Calculated properties

[optB88-vdW//rev-vdW-DF2] the reaction Ir(C2H5)(CO)3* → Ir(CO)3* + C2H5* on Al/Ir-terminated IrAl(110) (remark: the same calculation in rev-vdW-DF2 missed its lab check): ETS − EIS, with the adsorbed reactant as initial state = 1.25 eV